DFT results

Sc$_{3}$ZnN$_{2}$ (P6$_{3}$/mmc), Cd atom occupying a Zn lattice site, 1-in-8 replacement by DFT (PBEsol) → substitution energy -0.16 eV